As measured, AgGaSnSe4 (tetragonal) has a density of 5.419 g/cm³ (calculated from X-ray cell). r2SCAN+rVV10 gives AgGaSnSe4 (I-4, No. 82) a G of 15.9 GPa, a Young's modulus of 41.4 GPa, a negative ratio of transverse to axial strain of 0.30, a crystallographic density D_x of 5.44 g cm⁻³, a bulk modulus of 34.2 GPa and a universal anisotropic index of 1.3. r2SCAN predicts that K4RuO4 (I4/m, No. 87) has a G of 16.1 GPa, a Young's modulus of 41.9 GPa, a negative ratio of transverse to axial strain of 0.30, a crystallographic density D_x of 3.28 g cm⁻³, a bulk modulus of 34.0 GPa and a universal anisotropic index of 1.5. r2SCAN+rVV10 predicts that C12H8CuN2O4 (Cc, No. 9) has a G of 9.0 GPa, a Young's modulus of 23.7 GPa, a negative ratio of transverse to axial strain of 0.32, a crystallographic density D_x of 1.56 g cm⁻³, a bulk modulus of 9.7 GPa and a universal anisotropic index of 10. r2SCAN gives NiRh5Zn4 (P4/mmm) a G of 81.2 GPa, a Young's modulus of 214 GPa, a negative ratio of transverse to axial strain of 0.32, a crystallographic density D_x of 10.5 g cm⁻³, a bulk modulus of 200 GPa and a universal anisotropic index of 1.3. r2SCAN+rVV10 predicts that MnSn5Se6 (C2/m, No. 12) has a G of 27.2 GPa, a Young's modulus of 69.4 GPa, a negative ratio of transverse to axial strain of 0.28, a crystallographic density D_x of 6.01 g cm⁻³, a bulk modulus of 51.8 GPa and a universal anisotropic index of 2.6. r2SCAN+U predicts that AlTiW2O8 (P-1) has a G of 97.4 GPa, a Young's modulus of 256 GPa, a negative ratio of transverse to axial strain of 0.32, a crystallographic density D_x of 7.53 g cm⁻³, a bulk modulus of 231 GPa and a universal anisotropic index of 0.82. r2SCAN predicts that FeNi4Ir (Cmmm) has a G of 107 GPa, a Young's modulus of 279 GPa, a negative ratio of transverse to axial strain of 0.30, a crystallographic density D_x of 11.6 g cm⁻³, a bulk modulus of 229 GPa and a universal anisotropic index of 0.93. r2SCAN+rVV10 predicts that C6H6O2S (P2_1/c, No. 14) has a G of 6.6 GPa, a Young's modulus of 17.1 GPa, a negative ratio of transverse to axial strain of 0.30, a crystallographic density D_x of 1.57 g cm⁻³, a bulk modulus of 13.8 GPa and a universal anisotropic index of 2.3. r2SCAN gives CaCoRhB2 (I-4m2, No. 119) a G of 73.9 GPa, a Young's modulus of 178 GPa, a negative ratio of transverse to axial strain of 0.21, a crystallographic density D_x of 5.47 g cm⁻³, a bulk modulus of 90.9 GPa and a universal anisotropic index of 1.4. r2SCAN gives Ti3NbAu2C2 (P3m1, No. 156) a G of 67.7 GPa, a Young's modulus of 180 GPa, a negative ratio of transverse to axial strain of 0.33, a crystallographic density D_x of 9.62 g cm⁻³, a bulk modulus of 178 GPa and a universal anisotropic index of 0.42. r2SCAN predicts that ZnSc2O4 (Fd-3m, No. 227) has a G of 80.2 GPa, a Young's modulus of 207 GPa, a negative ratio of transverse to axial strain of 0.29, a crystallographic density D_x of 4.38 g cm⁻³, a bulk modulus of 165 GPa and a universal anisotropic index of 0.22. r2SCAN predicts that Sr2HfRuO6 (Fm-3m, No. 225) has a G of 88.9 GPa, a Young's modulus of 230 GPa, a negative ratio of transverse to axial strain of 0.29, a crystallographic density D_x of 7.05 g cm⁻³, a bulk modulus of 183 GPa and a universal anisotropic index of 0.54. r2SCAN predicts that PbYIO6 (P-31c, No. 163) has a G of 37.6 GPa, a Young's modulus of 98.4 GPa, a negative ratio of transverse to axial strain of 0.31, a crystallographic density D_x of 6.20 g cm⁻³, a bulk modulus of 73.1 GPa and a universal anisotropic index of 1.1. r2SCAN predicts that Ca5Ag4 (C2/m) has a G of 11.7 GPa, a Young's modulus of 31.2 GPa, a negative ratio of transverse to axial strain of 0.34, a crystallographic density D_x of 4.06 g cm⁻³, a bulk modulus of 31.5 GPa and a universal anisotropic index of 2.9. r2SCAN predicts that WMo6Cr (P4/mmm, No. 123) has a G of 127 GPa, a Young's modulus of 327 GPa, a negative ratio of transverse to axial strain of 0.28, a crystallographic density D_x of 11 g cm⁻³, a bulk modulus of 253 GPa and a universal anisotropic index of 0.23. r2SCAN predicts that Fe2Ni3Pd2 (C2/m) has a G of 63.0 GPa, a Young's modulus of 170 GPa, a negative ratio of transverse to axial strain of 0.35, a crystallographic density D_x of 9.60 g cm⁻³, a bulk modulus of 188 GPa and a universal anisotropic index of 1.9.